1. amorphous InGaZnO4 (cooled at 270 K/ps), O atom (neighbours Ga at 1.89 Å (which has 5 O), Zn at 2.20 Å (4 O), In at 2.20 Å (6 O), In at 2.21 Å (5 O), Zn at 2.47 Å (4 O); 2.78 Å from the defect) at an O vacancy holding one H (charge +1; as H on metal; the missing O was bonded to 2 In and 2 Zn; nearest metals Zn at 1.7 Å, Zn at 2.0 Å, In at 2.1 Å, In at 3.0 Å and In at 3.5 Å): r²SCAN (remark: not checked against measurements; a learned potential made the glass; without the cell's charged background, about 0.2 eV higher per unit of positive charge; with the core hole its sign may differ) initial-state ΔBE(O 1s) vs. the O mean in the defect-free film 0.44 eV, initial-state oxygen 1s core-electron binding energy minus that of the same atom without the defect 0.36 eV